Computed values

Q: What does r2SCAN+rVV10 give for the reaction Si-O + HCl → Si-Cl + H-O of one molecule with one Si-O bond in Hf2Si2O5N2 in non-crystalline form (at one 1.7 Å bond picked as typical, with the attacked Si bonded to 3 O and 1 N, and the leaving O to 2 Si and 1 Hf at angles of 121° and 127° to the bond, in the product) (remark: a learned potential made the glass; other bonds change too; the molecule splits at another bond first)?
A: The net Bader charge of the silicon atom under attack is 3.12 e, the Bader charge on the leaving O atom is -1.49 e, the AIM charge on the chlorine atom from the reactant molecule is -0.76 e and the Bader effective charge of the H atom that undergoes transfer is 0.65 e.

Q: What does r2SCAN+rVV10 give for the reaction Si-N + HBr → Si-Br + H-N of one molecule with one Si-N bond in Si40O40N18C10H14 model of amorphous SiOCN with 11 at.% hydrogen (after reaction, 1.73 Å bond chosen as representative, attacked site SiO_3N_1, leaving N bound to 3 Si at 115° and 122° to the reacting bond) (remark: the glass is a bond-switching model)?
A: The net Bader charge of the silicon atom under attack is 3.10 e, the Bader charge on the leaving N atom is -2.03 e, the AIM charge on the bromine atom from the reactant molecule is -0.67 e and the Bader effective charge of the H atom that undergoes transfer is 0.48 e.

Q: What does r2SCAN+rVV10 give for the reaction Si-C + CH3OH → Si-OCH3 + H-C of one molecule with one Si-C bond in hydrogenated amorphous silicon carbide (SiC:H) with 42% H (modelled as Si40C44H60) (at one 1.89 Å bond picked as typical, with the attacked Si bonded to 4 C, and the leaving C to 2 H and 2 Si at angles of 105°, 107° and 115° to the bond, with the molecule beside it, before it reacts) (remark: the glass is a bond-switching model)?
A: The net Bader charge of the silicon atom under attack is 2.75 e, the Bader charge on the leaving C atom is -1.44 e, the AIM charge on the oxygen atom from the reactant molecule is -1.17 e and the Bader effective charge of the H atom that undergoes transfer is 0.58 e.

Q: What does r2SCAN+rVV10 give for the reaction Si-O + NH3 → Si-NH2 + H-O of one molecule with one Si-O bond in ZrSiO4 in non-crystalline form (a single Si–O bond of 1.64 Å picked for a low-lying TS, where the attacked Si has 4 O neighbours and the leaving O has 1 Si and 2 Zr, inclined at 100° and 137° to the bond, in the reacted structure) (remark: a learned potential made the glass; other bonds change too)?
A: The net Bader charge of the silicon atom under attack is 3.19 e, the Bader charge on the leaving O atom is -1.31 e, the AIM charge on the nitrogen atom from the reactant molecule is -1.66 e and the Bader effective charge of the H atom that undergoes transfer is 0.64 e.

Task: estimate the r2SCAN+rVV10 result for the reaction Si-C + H2S → Si-SH + H-C of one molecule with one Si-C bond in non-crystalline silicon oxycarbide containing 9 atom % C but no H (simulation cell Si42C10O64) (at one 1.89 Å bond picked as typical, with the attacked Si bonded to 2 O and 2 C, and the leaving C to 4 Si at angles of 82°, 112° and 120° to the bond, at the transition state) (remark: the glass is a bond-switching model).
Answer: net Bader charge of the silicon atom under attack 2.95 e, Bader charge on the leaving C atom -2.40 e, AIM charge on the sulfur atom from the reactant molecule -0.35 e and Bader effective charge of the H atom that undergoes transfer 0.11 e